Formula, Functional, Remark, Distance to the nearest Rh atom (at the easiest hop's saddle) [Å], Height above the clean surface's outermost atom (at the easiest hop's saddle) [Å], Bader charge (at the easiest hop's saddle) [e], Magnitude of its Hirshfeld spin moment (at the easiest hop's saddle) [μB]
single adsorbed rhodium atom on a pseudomorphic rhodium double layer supported on Ir(111), GGA-PBEsol, functionals disagree on its spin; the added element's arrangement is assumed, 2.38, 1.85, 0.02, 0.40
isolated Mo adatom on Rh(111) under 3% biaxial compressive strain, GGA-PBEsol, -, 2.24, 1.77, 0.69, 0.00